Zr3SiO8 (P-43m), +2.4% [110] uniaxial strain by r2SCAN -> mean electron mass 2.83 electron masses